Simulation summary

- silicon dioxide (100) (space group I41/amd), 5.3 Å thick film: HSE06@PBE computed band gap 5.94 eV [experimental value: bulk SiO2 (amorphous, fused silica): band gap = 9.0 eV (298 K)]
- ordered In0.5Al0.5P0.5As0.5 (space group R3m): PBE computed band gap 0.60 eV
- ordered Si0.5Ge0.25Sn0.25 (11-20) (space group P3m1), H-passivated thin film, t = 4.1 Å: HSEsol computed band gap 3.20 eV
- δ-tungsten mononitride (space group P-6m2): vdW-DF-C09 computed band gap 0.00 eV
- Na5Cl3Br2 (space group C2/m): HSE06@PBE computed band gap 5.77 eV
- Al5Cd (space group P2/m): SCAN computed band gap 0.00 eV
- Ga13C2 (11-20) (space group R-3m), 7.6 Å thick film: PBEsol computed band gap 0.00 eV
- anti-K2NiF4-type Ca4P2O (100), 4.5 Å thick film: PBEsol computed band gap 1.13 eV